Simulation summary

r2SCAN with HSE06 band edges gives Mg_Ga in GaAl3N4 (space group P-43m) (in the growth limit that most favours this defect) (remark: further charges may be stable) a ΔH_f (E_F = E_VBM + E_g/2) of 0.97 eV.
HSE06 hybrid DFT predicts that a random substitutional alloy of GeSnSe (Ge fraction 0.625) (space group Pnma) has a calculated E_g (with SOC) of 1.29 eV, a calculated lowest direct bandgap of 1.48 eV and a calculated band gap bowing parameter of 0.17 eV.